DFT results

1/2[1-10](110) slip in zinc selenide ZnSe [#216] was studied in HSE06 on r2SCAN geometries (remark: not checked against measurements; the true top may lie between two points), where its unstable stacking energy, atoms relaxed laterally as well as along the fault normal equals 716 mJ/m². Glide by [010] on the (100) slip plane of gallium oxide Ga2O3 [#12] (slip between neighbouring atomic layers 1.82 Å apart, cell setting with b < c < a) was studied in r²SCAN (remark: not checked against measurements), where its unstable stacking energy, atoms relaxed laterally as well as along the fault normal equals 1249 mJ/m² and its u_max/u_slip on the γ-line, relaxed both normal to the plane and sideways equals 0.5. Within r²SCAN, slip by [0001] on (11-20) in TiB2 [P6/mmm] (between atomic planes 1.51 Å apart) (remark: not checked against measurements) is found to have an unstable stacking fault energy γ_usf with relaxation only normal to the slip plane of 4606 mJ/m², a fractional slip displacement at the energy maximum, relaxed only along the plane normal of 0.5 and an ideal shear strength (atoms relaxed only normal to the slip plane) of 54.13 GPa. Within PBEsol on r2SCAN geometries, 1/6[11-2](111) slip in gallium phosphide GaP [#216] (glide set, p-type, free carriers 2×10²⁰ /cm³) (remark: not checked against measurements) is found to have an unstable stacking fault energy γ_usf with relaxation only normal to the slip plane of 1338 mJ/m² and a generalized stacking fault energy (GSFE) at the end of the slip path, relaxed only normal to the fault plane of 37.4 mJ/m². Within PBEsol on r2SCAN geometries, 1/3[-1-123](11-22) slip in SiC [#186] (cut between adjacent atomic planes with a spacing of 0.99 Å) (remark: not checked against measurements) is found to have an unstable stacking fault energy γ_usf with relaxation only normal to the slip plane of 5018 mJ/m². Within LDA on r2SCAN geometries, 1/6[11-2](111) slip in Rh [#225] (generalized planar fault energy path for twinning, starting from an existing ISF, slip on the adjacent plane) (remark: not checked against measurements) is found to have an unstable stacking energy measured from the perfect lattice, with relaxation only perpendicular to the slip plane of 701 mJ/m² and a generalized stacking fault energy (GSFE) at the end of the slip path, referenced to the perfect crystal, relaxed only normal to the fault plane of 223 mJ/m². 1/2[1-11](110) slip in Ta [#229] (ε∥ = +2% (biaxial, in-plane, tension positive)) was studied in LDA on r2SCAN geometries (remark: not checked against measurements), where its unstable stacking fault energy γ_usf with relaxation only normal to the slip plane equals 788 mJ/m². 1/3[-12-10](10-11) slip in Sc [#194] was studied in LDA on r2SCAN geometries (remark: not checked against measurements), where its unstable stacking fault energy γ_usf with relaxation only normal to the slip plane equals 537 mJ/m². Within PBEsol on r2SCAN geometries, 1/2[110](001) slip in indium antimonide InSb [#216] (cut between adjacent atomic planes with a spacing of 1.64 Å) (remark: not checked against measurements) is found to have an unstable stacking fault energy γ_usf with relaxation only normal to the slip plane of 1002 mJ/m². Within HSE06 on r2SCAN geometries, 1/6[11-2](111) slip in Ge [#227] (cut through the narrowly spaced double layer, i.e. the glide set) (remark: not checked against measurements; the cell has little or no gap) is found to have an unstable stacking fault energy γ_usf with relaxation only normal to the slip plane of 1721 mJ/m² and a generalized stacking fault energy (GSFE) at the end of the slip path, relaxed only normal to the fault plane of 61.2 mJ/m². 1/2[110](001) slip in calcium fluoride CaF2 [#225] (cut between adjacent atomic planes with a spacing of 1.36 Å) was studied in LDA on r2SCAN geometries (remark: not checked against measurements), where its unstable stacking fault energy γ_usf with relaxation only normal to the slip plane equals 1291 mJ/m². 1/2[1-10](111) slip in Ir-Ta compound Ir3Ta [#221] (cut between adjacent atomic planes with a spacing of 2.25 Å) was studied in r²SCAN (remark: not checked against measurements), where its unstable stacking energy, atoms relaxed laterally as well as along the fault normal equals 1480 mJ/m² and its u_max/u_slip on the γ-line, relaxed both normal to the plane and sideways equals 0.7. 1/2[1-11](110) slip in Ni-Al compound NiAl [#221] (εxx = εyy = −2%, with x and y in the plane) was studied in LDA on r2SCAN geometries (remark: not checked against measurements), where its unstable stacking fault energy γ_usf with relaxation only normal to the slip plane equals 927 mJ/m² and its generalized stacking fault energy (GSFE) at the end of the slip path, relaxed only normal to the fault plane equals 792 mJ/m². 1/2[1-10](111) slip in indium phosphide InP [#216] (shuffle set, n = 2×10²⁰ cm⁻³) was studied in LDA on r2SCAN geometries (remark: not checked against measurements), where its unstable stacking energy, atoms relaxed laterally as well as along the fault normal equals 771 mJ/m². Within HSE06 on r2SCAN geometries, slip by 1/2[1-10] on (111) in BAs [F-43m] (in the shuffle set, with 10×10²⁰ free holes per cm³) (remark: not checked against measurements) is found to have an unstable stacking fault energy γ_usf with relaxation only normal to the slip plane of 3253 mJ/m². Within r²SCAN, 1/3[2-1-10](0001) slip in indium nitride InN [#186] (shuffle set) (remark: not checked against measurements) is found to have an unstable stacking fault energy γ_usf with relaxation only normal to the slip plane of 1506 mJ/m², a fractional slip displacement at the energy maximum, relaxed only along the plane normal of 0.5 and an ideal shear strength (atoms relaxed only normal to the slip plane) of 13.89 GPa. Within PBEsol on r2SCAN geometries, slip by 1/6[11-2] on (111) in InAs [F-43m] (in the glide set, beside an intrinsic fault, as in twinning) (remark: not checked against measurements) is found to have an unstable stacking energy measured from the perfect lattice, with relaxation only perpendicular to the slip plane of 1045 mJ/m² and a generalized stacking fault energy (GSFE) at the end of the slip path, referenced to the perfect crystal, relaxed only normal to the fault plane of 33.4 mJ/m². Within RPBE on r2SCAN geometries, slip by 1/2[1-11] on (110) in WSi2 [I4/mmm] (between atomic planes 2.20 Å apart, under 3% compressive strain along the plane's normal, counting the work against that constant stress) (remark: not checked against measurements) is found to have an unstable stacking energy, atoms relaxed laterally as well as along the fault normal of 2080 mJ/m². Within LDA on r2SCAN geometries, 1/3[1-100](0001) slip in cadmium sulfide CdS [#186] (glide-set plane, compressed 3% along the slip-plane normal, with the work term of that constant normal stress included in the energy) (remark: not checked against measurements) is found to have an unstable stacking fault energy γ_usf with relaxation only normal to the slip plane of 808 mJ/m² and a generalized stacking fault energy (GSFE) at the end of the slip path, relaxed only normal to the fault plane of 11.1 mJ/m². Within LDA on r2SCAN geometries, 1/2[1-10](111) slip in zinc telluride ZnTe [#216] (shuffle set, n = 10×10²⁰ cm⁻³) (remark: not checked against measurements) is found to have an unstable stacking energy, atoms relaxed laterally as well as along the fault normal of 368 mJ/m². 1/2[1-10](111) slip in aluminum antimonide AlSb [#216] (shuffle set) was studied in HSE06 on r2SCAN geometries (remark: not checked against measurements), where its unstable stacking fault energy γ_usf with relaxation only normal to the slip plane equals 1021 mJ/m². 1/6[11-2](111) slip in Al [#225] was studied in PBEsol on r2SCAN geometries (remark: not checked against measurements), where its unstable stacking fault energy γ_usf with relaxation only normal to the slip plane equals 170 mJ/m² and its generalized stacking fault energy (GSFE) at the end of the slip path, relaxed only normal to the fault plane equals 126 mJ/m². 1/2[1-10](110) slip in scandium nitride ScN [#225] was studied in LDA on r2SCAN geometries (remark: not checked against measurements), where its unstable stacking fault energy γ_usf with relaxation only normal to the slip plane equals 1749 mJ/m². Slip by 1/3[-12-10] on (10-10) in BeO [P63mc] (between atomic planes 1.54 Å apart, under 2% tensile biaxial strain in the plane) was studied in r²SCAN (remark: not checked against measurements), where its unstable stacking energy, atoms relaxed laterally as well as along the fault normal equals 2422 mJ/m² and its u_max/u_slip on the γ-line, relaxed both normal to the plane and sideways equals 0.5.